Simulation summary

| Formula | Symmetry | Case | Functional | Result |
|---|---|---|---|---|
| Ta<sub>2</sub>WTiC<sub>4</sub> | - | (100) thin film, ≈9 Å thick, Ti → Zr substitution at the outermost Ti sites | DFT (PBEsol) | average nearest-neighbour interatomic distance 2.101 angstrom; height difference Δz between the highest and lowest atoms 6.745 angstrom; d<sub>NN</sub> between a substituted site and the rest of the film 2.191 angstrom |
| cubic Rb<sub>2</sub>KRhF<sub>6</sub> (110) | Fm-3m | 9.4 Å slab | hybrid DFT (HSE06) | average nearest-neighbour interatomic distance 2.211 angstrom; z<sub>max</sub> − z<sub>min</sub> of the slab's atomic positions 8.795 angstrom; minimum nearest-neighbour distance 1.954 angstrom |
| Cu2HgSiSe2Te2 | Fmm2 | (110) surface, 14.8 Å film | DFT (r2SCAN) | average nearest-neighbour interatomic distance 2.431 angstrom; z<sub>max</sub> − z<sub>min</sub> of the slab's atomic positions 14.70 angstrom; minimum nearest-neighbour distance 2.238 angstrom |
| monoclinic ZnPSeS<sub>2</sub> | C2/m | 2D sheet, thickness of 2 layers | HSE06+D3 | average nearest-neighbour interatomic distance 2.159 angstrom; height difference Δz between the highest and lowest atoms 10.20 angstrom; avg. interlayer spacing 6.755 angstrom |
| tetragonal LaRhAsF (101) | P4/nmm | 10.9 Å slab | DFT (r2SCAN) | average nearest-neighbour interatomic distance 2.460 angstrom; z<sub>max</sub> − z<sub>min</sub> of the slab's atomic positions 10.38 angstrom; minimum nearest-neighbour distance 2.318 angstrom |
| trigonal NaLiBe<sub>2</sub>As<sub>2</sub> (11-20) | P-3m1 | 3.8 Å slab | hybrid DFT (HSE06) | average nearest-neighbour interatomic distance 2.394 angstrom; z<sub>max</sub> − z<sub>min</sub> of the slab's atomic positions 3.352 angstrom; minimum nearest-neighbour distance 2.202 angstrom |
| Fe2Pt5Ni3 | P4/mmm | (110) surface, 7.6 Å film | DFT (r2SCAN) | average nearest-neighbour interatomic distance 2.581 angstrom; z<sub>max</sub> − z<sub>min</sub> of the slab's atomic positions 5.958 angstrom; minimum nearest-neighbour distance 2.548 angstrom |
| RhAg8 | I4/mmm | (001) surface, 4.1 Å film | DFT (r2SCAN) | average nearest-neighbour interatomic distance 2.766 angstrom; z<sub>max</sub> − z<sub>min</sub> of the slab's atomic positions 2.155 angstrom; minimum nearest-neighbour distance 2.732 angstrom |
| tetragonal MoPtNi<sub>2</sub> (100) | I4/mmm | 3.7 Å slab | DFT (r2SCAN) | average nearest-neighbour interatomic distance 2.464 angstrom; z<sub>max</sub> − z<sub>min</sub> of the slab's atomic positions 2.206 angstrom; minimum nearest-neighbour distance 2.437 angstrom |
| monoclinic In<sub>2</sub>Ga<sub>2</sub>As<sub>3</sub>Sb (010) | Cm | 10.6 Å slab | DFT (r2SCAN) | average nearest-neighbour interatomic distance 2.533 angstrom; z<sub>max</sub> − z<sub>min</sub> of the slab's atomic positions 9.645 angstrom; minimum nearest-neighbour distance 2.444 angstrom |
| trigonal HfSTe | P3m1 | 2D sheet, thickness of 2 layers | r2SCAN+D3(BJ) | average nearest-neighbour interatomic distance 2.656 angstrom; height difference Δz between the highest and lowest atoms 9.353 angstrom; avg. interlayer spacing 6.003 angstrom |
| tetragonal HfWO<sub>4</sub> (100) | P4/nmm | 7.1 Å slab | DFT (r2SCAN) | average nearest-neighbour interatomic distance 2.007 angstrom; z<sub>max</sub> − z<sub>min</sub> of the slab's atomic positions 5.972 angstrom; minimum nearest-neighbour distance 1.960 angstrom |